Formula & Case & Theory & Remark & Result \\
\hline
cubic diamond (carbon) & substitutional Cd atom (Cd_C), charge +1, spin 3/2, about Td symmetry, nucleus: C with 4 C at 1.49 to 1.56 Å, 1.49 Å from the atom with the most spin, mean of 12 alike & hybrid DFT (HSE06) & - & isotropic ¹³C hyperfine coupling a -5.71 MHz; axial ¹³C hyperfine coupling b (A∥ = a + 2b) 0.79 MHz; net spin on the atom (in its Voronoi cell) 0.009 electrons; net s spin on the atom (in its PAW sphere) -0.002 electrons; net p spin on the atom (in its PAW sphere) -0.002 electrons \\
4H-silicon carbide & complex of Mg incorporated on the Si sublattice and N incorporated on the C sublattice (Mg_Si–N_C), 4H polytype, charge +1, spin 1, on the hexagonal site of C and the quasi-cubic site of Si, about Cs symmetry, nucleus: C with 3 Si at 1.85 to 1.87 Å and 1 Mg at 2.13 Å, with the most spin, mean of 2 alike & r2SCAN on HSE06 geometries & in a test radical the isotropic part was over 25% off the all-electron value & isotropic ¹³C hyperfine coupling a 28.4 MHz; axial ¹³C hyperfine coupling b (A∥ = a + 2b) 19.2 MHz \\